Computed values

alpha-Al2O3 (R-3c), (Ga_Al–La_Al) defect complex, charge +2, spin 1, about C1 symmetry, nucleus: O with 3 Al at 1.87 to 1.99 Å, with the most spin by PBEsol on HSE06 geometries => ¹⁷O isotropic hyperfine coupling constant -13.5 MHz, uniaxial hyperfine constant b of the oxygen-17 nucleus (A∥ = a + 2b) -36.4 MHz, nuclear quadrupole coupling constant of ¹⁷O -6.47 MHz, site spin magnetisation (Voronoi-cell integration) 0.456 electrons
monoclinic HfO2 (P21/c), Ca on Hf's site, charge -1, spin 1/2, about C1 symmetry, nucleus: O with 2 Hf at 1.96 to 2.04 Å and 1 Ca at 2.20 Å, 2.93 Å from the atom with the most spin by PBEsol on HSE06 geometries (remark: this charge is never the stable one) => ¹⁷O isotropic hyperfine coupling constant -4.03 MHz, uniaxial hyperfine constant b of the oxygen-17 nucleus (A∥ = a + 2b) -6.46 MHz, nuclear quadrupole coupling constant of ¹⁷O 1.68 MHz, site spin magnetisation (Voronoi-cell integration) 0.041 electrons
baddeleyite (ZrO2), (Cl_O–Ta_Zr) defect complex, charge 0, spin 1, on the O site with 3 Zr at a mean 2.09 Å, about C1 symmetry, nucleus: O with 3 Zr at 2.14 to 2.29 Å and 1 Ta at 2.22 Å, 2.22 Å from the atom with the most spin by r²SCAN on HSE06 geometries (remark: in a test radical the isotropic part was over 25% off the all-electron value) => ¹⁷O isotropic hyperfine coupling constant -2.07 MHz, uniaxial hyperfine constant b of the oxygen-17 nucleus (A∥ = a + 2b) 1.64 MHz
ordered Hf0.5Zr0.5O2 (Pc), (F_O–Ti_Hf) defect complex, polar orthorhombic phase, Hf and Zr in alternate (001) planes, charge +2, spin 1/2, on the O site with 1 Hf and 2 Zr at a mean 2.11 Å, about C1 symmetry, nucleus: O with 2 Hf at 2.06 to 2.11 Å and 1 Zr at 2.19 Å, 2.78 Å from the atom with the most spin by hybrid DFT (HSE06) => ¹⁷O isotropic hyperfine coupling constant -4.47 MHz, uniaxial hyperfine constant b of the oxygen-17 nucleus (A∥ = a + 2b) -4.57 MHz, nuclear quadrupole coupling constant of ¹⁷O 1.05 MHz, asymmetry parameter of the electric-field-gradient (EFG) tensor 0.57, site spin magnetisation (Voronoi-cell integration) 0.025 electrons, s-orbital spin population in the atom's PAW sphere 0.001 electrons
cubic Y2O3 (Ia-3), (N_O–V_Y) defect complex, charge 0, spin 1, on the Y site with 6 O at a mean 2.28 Å, about C1 symmetry, nucleus: O with 3 Y at 2.13 to 2.24 Å, 3.56 Å from the atom with the most spin by r²SCAN on HSE06 geometries (remark: in a test radical the isotropic part was over 25% off the all-electron value) => ¹⁷O isotropic hyperfine coupling constant -1.06 MHz, uniaxial hyperfine constant b of the oxygen-17 nucleus (A∥ = a + 2b) -0.69 MHz
alpha-quartz SiO2 (P3221), Sn on Si's site next to interstitial Cu, charge +2, spin 1/2, about C1 symmetry, nucleus: O with 1 Si at 1.67 Å, 1 Sn at 1.97 Å and 1 Cu at 2.09 Å, 2.09 Å from the atom with the most spin by r²SCAN on HSE06 geometries (remark: in a test radical the isotropic part was over 25% off the all-electron value) => ¹⁷O isotropic hyperfine coupling constant -38.2 MHz, uniaxial hyperfine constant b of the oxygen-17 nucleus (A∥ = a + 2b) -10.3 MHz
beta-Ga2O3 (C2/m), Re on Ga's site, charge +2, spin 1, on the Ga site with 6 O at a mean 2.00 Å, about C1 symmetry, nucleus: O with 2 Ga at 1.87 to 2.01 Å and 1 Re at 1.98 Å, 1.98 Å from the atom with the most spin by hybrid DFT (HSE06) => ¹⁷O isotropic hyperfine coupling constant -4.79 MHz, uniaxial hyperfine constant b of the oxygen-17 nucleus (A∥ = a + 2b) -6.27 MHz, nuclear quadrupole coupling constant of ¹⁷O 5.07 MHz, asymmetry parameter of the electric-field-gradient (EFG) tensor 0.44, site spin magnetisation (Voronoi-cell integration) 0.131 electrons, s-orbital spin population in the atom's PAW sphere 0.002 electrons